[r2SCAN meta-GGA] Ir₃RhGe₂Si₂ in Pm: net magnetization = 0.00 Bohr magnetons per atom
[r2SCAN meta-GGA] GdVWO6 in P312: net magnetization = 0.56 Bohr magnetons per atom